[r²SCAN] niobium diboride (P6/mmm, no. 191), interstitial Mo (Moᵢ) diffusion: Mo magnetic moment in the lowest-energy configuration = 0 Bohr magnetons, ground-state relaxation volume = 26.7 Å3, shortest Mo-B distance in the lowest-energy state = 2.02 Å